First-principles data

## Cs2NaYH6 (Fm-3m)
r2SCAN results
magnetic moment: 0.00 μB/atom

## Ta11W5Bi (P4/nmm)
r2SCAN+rVV10 results
magnetic moment: 0.00 μB/atom